At the PBE0@PBE level, Ge3Si13 [Cm] shows a computed minimum vertical band gap of 1.787 eV. At the DFT (LDA) level, MnNiP [P-62m] (+2.4% biaxial strain parallel to (10-10)) shows a net magnetization of 0.73 Bohr magnetons per atom.